RhCoFe$_{4}$ (F-43m)
functional: TPSS
density of states within about 0.2 eV of the Fermi energy: 1.391 states/eV per atom
DOS spin polarization near E$_{F}$: -32.81 %
largest local spin magnetic moment μ$_{spin}$: 2.240 μ_B

C49 zirconium disilicide, uniaxial strain ∥ [100]: +2.25%
functional: TPSS
remark: doubtful: the k-mesh, or the interpolation on it, may be too coarse
density of states within about 0.2 eV of the Fermi energy: 0.262 states/eV per atom

Ir$_{3}$Al$_{5}$Rh (Imm2), lattice fixed to that of RhCo$_{5}$Ir$_{3}$
functional: EV93
density of states within about 0.2 eV of the Fermi energy: 0.366 states/eV per atom

CdPbSe$_{2}$ (P4/mmm)
functional: DFT-LDA
density of states within about 0.2 eV of the Fermi energy: 0.188 states/eV per atom
mean Fermi speed: 6.187 10⁵ m/s